HSEsol run on I4 K2 Pb1 (Pbam, No. 55) finished: cell volume per atom = 46.6 Å^3/atom